crystal; system; method; remark; solute energy relative to that at its most favourable site in bulk Mo (negative values indicate a segregation tendency) [eV]
interstitial oxygen in the asymmetric Σ75 52.2° grain boundary (3 -4 0)/(2 -11 10) of body-centred cubic molybdenum; site at rank 27 of 142 in descending stability according to a machine-learned interatomic potential, solute atoms per area 0.67 nm⁻²; r2SCAN meta-GGA; "not checked against measurements; the solute changed the boundary's structure"; -2.54